{"formula": "MnPd₁₀(001) surface", "sg": "C2/m", "case": "11.8 Å thick layer", "xc": "GAM", "remark": "doubtful", "E_vac − EF [eV]": 4.62}
{"formula": "Zn2In3", "sg": "P4/mbm", "case": "(100) surface, 3.6 Å film", "xc": "r2SCAN", "remark": "doubtful", "E_vac − EF [eV]": 3.99}
{"formula": "Au₂AgCuIn(112̄0) surface", "sg": "R3m", "case": "8.9 Å thick layer", "xc": "HSE06", "E_vac − EF [eV]": 4.28}
{"formula": "Ba2SrPd", "sg": "Immm", "case": "(010) surface, 6.1 Å film", "xc": "r2SCAN+SOC", "E_vac − EF [eV]": 2.29}
{"formula": "Au2Ga2Sn", "sg": "P63/mmc", "case": "(0001) surface, 6.4 Å film", "xc": "HISS", "remark": "doubtful", "E_vac − EF [eV]": 4.38}
{"formula": "PtPd₂Cu(010) surface", "sg": "Cmcm", "case": "7.7 Å thick layer", "xc": "PBEsol", "E_vac − EF [eV]": 5.26}
{"formula": "Pd₃Ag₄(010) surface", "sg": "Immm", "case": "9.9 Å thick layer", "xc": "PBEsol", "E_vac − EF [eV]": 4.87}
{"formula": "Sn2HgS3", "sg": "I4/mmm", "case": "(001) surface, 17.7 Å film", "xc": "r2SCAN", "E_vac − EF [eV]": 4.26}
{"formula": "Pt5Ni", "sg": "Cmmm", "case": "(010) surface, 5.8 Å film", "xc": "r2SCAN", "E_vac − EF [eV]": 5.61}
{"formula": "La₂Cr₂CSi₂(100) surface", "sg": "I4/mmm", "case": "6.0 Å thick layer", "xc": "HSE06", "remark": "doubtful", "E_vac − EF [eV]": 3.07}
{"formula": "ZrNiGe(010) surface", "sg": "Pnma", "case": "7.7 Å thick layer", "xc": "OFR2", "E_vac − EF [eV]": 4.21}
{"formula": "Cu2Bi2O2SSe", "sg": "P4mm", "case": "sheet, 3 layers", "xc": "PBEsol+D3(BJ)", "remark": "doubtful", "E_vac − EF [eV]": 6.08}